substitutional C on the O site near the amorphous Al₂O₃/bixbyite In₂O₃(001) interface (a-Al₂O₃ side of interface 1, d = 0.4 Å) was studied in DFT (r2SCAN) (remark: one site in one model; a metastable level in HSE06; the defect moves or rebonds away from this site; includes a wider rearrangement of the stack; the same calculation in HSE06 missed its lab check), where its transition level above valence band of bixbyite In2O3 (+6/+5) equals 1.23 eV.